Calculated properties

Al2SbP (R3m), (11-20) surface, 6.2 Å film / DFT (r2SCAN) (remark: doubtful: it includes the strain energy of another functional's geometry) / surface energy: 0.74 J/m²
orthorhombic WP2(010) surface, 5.6 Å film / PET-OMat-S (machine-learned potential) / surface energy: 1.17 J/m²
PtPdNi2 (Pmmm) / EAM (force field) / bulk modulus: 197 GPa
α-Ga2O3(0001) surface (R-3c), 6.7 Å film / HSE06@PBE / ionization potential: 8.53 eV
rhombohedral ordered Mg0.5Zn0.5O (R-3m), V_O⁰, 28-atom cell / DFT-LDA / calculated widest gap near the Fermi level: 2.461 eV / calculated gap between filled and empty levels: 2.461 eV [observed: Mg0.5Zn0.5O (alloy): band gap 4.5 eV (film)]
trigonal Mg2ZnO3 (P-3m1), V_Zn⁰, under +3% of biaxial strain in the (0001) plane ({111} on the underlying cubic axes), 24-atom cell / DFT (PBEsol) / net spin moment of the cell: 2 μB / largest spin moment on one atom: 0.201 μB
rhombohedral InGaPSb(11-20) surface (R3m), 8.4 Å film / RPBE / electron affinity: 3.79 eV
orthorhombic ordered Ge0.5Sn0.5O2(010) surface (Cmmm), 6.6 Å film / PBE+D3(BJ) (remark: doubtful: it includes the strain energy of another functional's geometry) / surface energy: 1.14 J/m²
SbVSe4 (P-6m2) / DFT-LDA / density of states within about 0.4 eV of the Fermi level: 0.569 states/eV per atom / spin polarisation near the Fermi level: -12.55 % / largest spin moment on one atom: 0.783 μB
cotunnite-type CaF2(010) surface, 7.1 Å film / DFT (r2SCAN) / ionization potential: 8.18 eV [observed: CaF2 (Fm-3m): ionisation energy 11.96 eV (printed as work function, Fermi energy plus half the gap)]
beta-ThCl4(110) surface, 11.9 Å film / r2SCAN+rVV10 (remark: doubtful: it includes the strain energy of another functional's geometry) / surface energy: 0.42 J/m²
rock-salt MgSe(001) surface, 13.6 Å film / PET-MAD-S 1.6 (machine-learned potential) / surface energy: 0.42 J/m²
rhombohedral InAl2GaO6 (R3) / DFT (PBEsol) / energy of mixing from InGa3O6 and InAl3O6 in the R3 structure: -1.186 meV/atom
NbMoSSe3 (P3m1), P substituting for S, 1 in 4 / PBE+D3(BJ) / substitution energy: 1.92 eV
WMoSi4, (100) film, about 8 Å thick ({001} on the underlying tetragonal axes), with Ge for the outermost Si / DFT-LDA / work function: 4.69 eV
NiAs-type TiAs (P6_3/mmc), Fe_Ti, under -0.8% of biaxial strain in the (0001) plane, 1 in 18 / PET-OMat-S (machine-learned potential) / substitution energy: 1.97 eV